Br6CoMn2 (#12) was studied in r2SCAN+U+rVV10, where its mean Co Bader volume equals 11.7 Å³, its mean Mn Bader volume equals 12.1 Å³ and its mean Br Bader volume equals 33.3 Å³.
NpRb4Se5 (#79) was studied in r2SCAN+rVV10, where its mean Rb Bader volume equals 29.5 Å³, its mean Np Bader volume equals 21.3 Å³ and its mean Se Bader volume equals 43.6 Å³.
Ga3Rh2Sc (#63) was studied in r2SCAN, where its mean Sc Bader volume equals 12.1 Å³, its mean Rh Bader volume equals 19.6 Å³ and its mean Ga Bader volume equals 15.6 Å³.
Al3Ge (#221) was studied in r2SCAN, where its mean Al Bader volume equals 14.5 Å³ and its mean Ge Bader volume equals 22.6 Å³.
Within r2SCAN, Co3GaZr3 (#63) is found to have a mean Zr Bader volume of 14.7 Å³, a mean Co Bader volume of 16.9 Å³ and a mean Ga Bader volume of 16.1 Å³.
Cl12Mn5Sr (#12) was studied in r2SCAN+U+rVV10, where its mean Sr Bader volume equals 17.9 Å³, its mean Mn Bader volume equals 11.5 Å³ and its mean Cl Bader volume equals 29.7 Å³.
Within r2SCAN, LaNi4Sn2 (#140) is found to have a mean La Bader volume of 22.0 Å³, a mean Ni Bader volume of 13.7 Å³ and a mean Sn Bader volume of 20.1 Å³.
Br3Fr2K5O2 (#139) was studied in r2SCAN+rVV10, where its mean Fr Bader volume equals 45.8 Å³, its mean K Bader volume equals 21.5 Å³, its mean O Bader volume equals 20.2 Å³ and its mean Br Bader volume equals 45.9 Å³.